Calculated properties

formula, symmetry, case, theory, remark, isotropic ¹³C hyperfine coupling a [MHz], axial ¹³C hyperfine coupling b (A∥ = a + 2b) [MHz], net spin on the atom (in its Voronoi cell) [electrons]
4H-silicon carbide, P63mc, "interstitial Rh atom (Rh_{i}), 4H polytype, charge +1, spin 1, about C3v symmetry, nucleus: C with 4 Si at 1.85 to 2.04 Å and 1 Rh at 2.19 Å, 2.19 Å from the atom with the most spin, mean of 3 alike", PBEsol on HSE06 geometries, the ground state is unsure, 12.3, 2.97, 0.052